{"compound": "(001)Ge/GeO₂ structure", "system": "O atom (bonded to 2 Ge at 1.77 to 1.83 Å with an angle of 134°; 2.8 Å from the defect's centre; 4.8 Å into the amorphous GeO2 from the interface) at an O vacancy (charge 0; 3.5 Å into the amorphous GeO2 from the interface) in a stack", "method": "HSE", "remark": "one small model of the interface", "intrinsic-atomic-orbital (IAO) charge of O (ground state) [e]": -0.81}
{"compound": "(110)Si/SiO₂ structure", "system": "O atom (bonded to 2 Si at 1.62 to 1.68 Å with an angle of 140°; 2.7 Å from the defect's centre; 0.3 Å into the Si from the interface) at a Si vacancy (charge -2; 2.9 Å into the Si from the interface) in a stack", "method": "HSE", "remark": "one small model of the interface", "intrinsic-atomic-orbital (IAO) charge of O (ground state) [e]": -0.90}
{"compound": "amorphous SiO2 on β-Ga2O3(001)", "system": "O atom (bonded to 4 Ga at 1.87 to 2.09 Å; 3.3 Å into the β-Ga2O3 from the interface) in a stack", "method": "HSE", "remark": "one small model of the interface", "intrinsic-atomic-orbital (IAO) charge of O (ground state) [e]": -0.75}
{"compound": "amorphous HfO2 on amorphous InGaZn4O7", "system": "O atom (bonded to 1 H at 0.98 Å, 1 Ga at 1.99 Å and 1 In at 2.18 Å; bonded to the added H; 5.4 Å into the amorphous InGaZn4O7 from the interface) at Si on Zn's site with added H (charge +3; 3.7 Å into the amorphous InGaZn4O7 from the interface) in a stack", "method": "HSE", "remark": "one small model of the interface; includes a wider rearrangement of the stack", "intrinsic-atomic-orbital (IAO) charge of O (ground state) [e]": -0.79}
{"compound": "SiO₂ on strained Si₀.₇₅Ge₀.₂₅(001) lattice-matched in plane to Si", "system": "O atom (bonded to 2 Si at 1.64 to 1.66 Å with an angle of 161°; 2.6 Å from the defect's centre; 2.9 Å into the amorphous SiO2 from the interface) at an O vacancy (charge 0; 2.2 Å into the amorphous SiO2 from the interface) in a stack", "method": "HSE", "remark": "one small model of the interface; the alloy is an ordered stand-in", "intrinsic-atomic-orbital (IAO) charge of O (ground state) [e]": -0.91}
{"compound": "amorphous InGaZnO₄ with an amorphous SiO₂ overlayer", "system": "O atom (bonded to 1 Si at 1.63 Å and 2 In at 2.19 to 2.44 Å; 3.4 Å from the defect's centre; 1.8 Å into the amorphous InGaZnO4 from the interface) at an O vacancy with added N (charge -1; 1.3 Å into the amorphous InGaZnO4 from the interface) in a stack", "method": "HSE", "remark": "one small model of the interface", "intrinsic-atomic-orbital (IAO) charge of O (ground state) [e]": -0.92}
{"compound": "SiO₂-covered 4H-SiC(112̄0)", "system": "O atom (bonded to 3 Si at 1.79 to 1.84 Å; 0.3 Å from the defect's centre; 1.0 Å into the 4H-SiC from the interface) at a C vacancy (charge +2; 0.8 Å into the 4H-SiC from the interface) in a stack", "method": "HSE", "remark": "one small model of the interface; atoms move off their sites", "intrinsic-atomic-orbital (IAO) charge of O (ground state) [e]": -0.80}
{"compound": "HfSiO4 on Si(001)", "system": "O atom (bonded to 2 Si at 1.67 to 1.68 Å with an angle of 139°; 1.7 Å from the defect's centre; at the interface) at a Si dangling bond (backed by two Si and one O) (charge 0; spin moment 1 μB; 0.7 Å into the Si from the interface) in a stack", "method": "HSE", "remark": "one small model of the interface", "intrinsic-atomic-orbital (IAO) charge of O (ground state) [e]": -0.89}
{"compound": "amorphous HfO₂ with an amorphous La₂O₃ overlayer", "system": "O atom (bonded to 3 La at 2.26 to 2.37 Å; 3.8 Å from the defect's centre; 6.2 Å into the amorphous La2O3 from the interface) at an O vacancy (charge +1; spin moment 1 μB; 3.5 Å into the amorphous La2O3 from the interface) in a stack", "method": "HSE", "remark": "one small model of the interface", "intrinsic-atomic-orbital (IAO) charge of O (ground state) [e]": -0.71}
{"compound": "amorphous Al2O3 on amorphous InGaZnO4", "system": "O atom (bonded to 2 Zn at 1.97 to 2.05 Å and 2 In at 2.15 to 2.30 Å; 2.7 Å from the defect's centre; 6.9 Å into the amorphous InGaZnO4 from the interface) at an O vacancy with added F (charge +1; 6.0 Å into the amorphous InGaZnO4 from the interface) in a stack", "method": "HSE", "remark": "one small model of the interface; includes a wider rearrangement of the stack", "intrinsic-atomic-orbital (IAO) charge of O (ground state) [e]": -1.09}
{"compound": "(001)Si/Al₂O₃ structure", "system": "O atom (bonded to 3 Al at 1.70 to 1.95 Å; 3.8 Å from the defect's centre; 2.8 Å into the amorphous Al2O3 from the interface) at interstitial H (charge -1; 0.9 Å into the Si from the interface) in a stack", "method": "HSE", "remark": "one small model of the interface", "intrinsic-atomic-orbital (IAO) charge of O (ground state) [e]": -0.95}
{"compound": "Al₂O₃-covered 4H-SiC(0001)", "system": "O atom (bonded to 4 Al at 1.78 to 2.13 Å; 3.4 Å from the defect's centre; 5.1 Å into the amorphous Al2O3 from the interface at the C face (000-1) of 4H-SiC) at an O vacancy (charge +2; 5.3 Å into the amorphous Al2O3 from the interface at the C face (000-1) of 4H-SiC) in a stack", "method": "HSE", "remark": "one small model of the interface; includes a wider rearrangement of the stack", "intrinsic-atomic-orbital (IAO) charge of O (ground state) [e]": -0.87}
{"compound": "amorphous InGa₃Zn₂O₈ with an amorphous Al₂O₃ overlayer", "system": "O atom (bonded to 1 Al at 1.77 Å, 1 Ga at 1.88 Å and 1 Zn at 1.99 Å; bonded to the added Al; 1.5 Å into the amorphous InGa3Zn2O8 from the interface) at Al on Ga's site (charge 0; 2.1 Å into the amorphous InGa3Zn2O8 from the interface) in a stack", "method": "HSE", "remark": "one small model of the interface", "intrinsic-atomic-orbital (IAO) charge of O (ground state) [e]": -0.97}
{"compound": "amorphous SiO₂ with an amorphous Al₂O₃ overlayer", "system": "O atom (bonded to 3 Al at 1.71 to 1.84 Å; 2.3 Å from the defect's centre; 2.8 Å into the amorphous Al2O3 from the interface) at an O vacancy (charge +2; 2.6 Å into the amorphous Al2O3 from the interface) in a stack", "method": "HSE", "remark": "one small model of the interface", "intrinsic-atomic-orbital (IAO) charge of O (ground state) [e]": -0.87}
{"compound": "amorphous InGaZnO₄ with an amorphous HfO₂ overlayer", "system": "O atom (bonded to 1 Ga at 1.91 Å, 2 Zn at 2.02 to 2.16 Å and 1 Sn at 2.15 Å; bonded to the added Sn; 1.7 Å into the amorphous InGaZnO4 from the interface) at Sn on Ga's site (charge +1; 3.3 Å into the amorphous InGaZnO4 from the interface) in a stack", "method": "HSE", "remark": "one small model of the interface; includes a wider rearrangement of the stack", "intrinsic-atomic-orbital (IAO) charge of O (ground state) [e]": -1.03}
{"compound": "amorphous Al₂O₃ with an amorphous ZrO₂ overlayer", "system": "O atom (bonded to 1 Al at 1.76 Å and 2 Zr at 2.04 to 2.24 Å; 2.0 Å from the defect's centre; 0.6 Å into the amorphous Al2O3 from the interface) at an O vacancy (charge +2; 2.0 Å into the amorphous Al2O3 from the interface) in a stack", "method": "HSE", "remark": "one small model of the interface; includes a wider rearrangement of the stack", "intrinsic-atomic-orbital (IAO) charge of O (ground state) [e]": -0.83}